Calculated properties

| Crystal | Space group | Method | Result |
|---|---|---|---|
| (C6H12N10)Cl2 | P-1 | r2SCAN + spin-orbit coupling | valence spin splitting 0.00 meV; valence spin splitting coefficient α 0.00 eV Å; conduction spin splitting 0.00 meV; conduction spin splitting coefficient α 0.00 eV Å |
| monoclinic K<sub>2</sub>Tc<sub>3</sub>S<sub>6</sub> | C2/c, #15 | DFT (r2SCAN) | calculated band gap 1.27 eV |